First-principles data

[r2SCAN] Ca3Ir4Ga4 [I-43m, No. 217]: bulk resistivity at room temperature = 79.4 μΩ-cm
[PBEsol] nickel nitride (Ni3N) [R-3c, No. 167]: bulk resistivity at room temperature = 26.8 μΩ-cm [expt.: Ni3N (P6322): resistivity = 152 μΩ cm (300 K)]
[r2SCAN] KCa2Cu2 [P-6m2]: bulk resistivity at room temperature = 7.3 μΩ-cm
[r2SCAN] Sc2ZrN3 [P4/nmm, No. 129]: bulk resistivity at room temperature = 20.2 μΩ-cm